Within r2SCAN+rVV10, MoS2 (3 layers, stacking AbA/CaC/AbA) (stacking written from the bottom layer up, anion sites capitalized, field-effect doping with two symmetric gates, 300 K electronic temperature, no relaxation upon doping, top vacuum referenced to bottom vacuum, both extrapolated to the midpoint between the two surface atomic planes) (remark: this method missed its lab check) is found to have a potential step at an n-type carrier density of 3×10¹³ cm⁻² of 0.0 mV. Within LDA, an R-type WS2/MoS2 heterobilayer (WS2 on top) with AbA BcB stacking (sites lettered from the bottom, anions in capitals, strained to a common lattice, doped by two symmetric gates, carriers at 300 K, atoms held fixed, steps are vacuum above minus below, each extrapolated to the plane midway between the outermost atoms) (remark: the same calculation in r2SCAN+rVV10 missed its lab check) is found to have a potential step at an n-type carrier density of 3×10¹³ cm⁻² of 78.3 mV.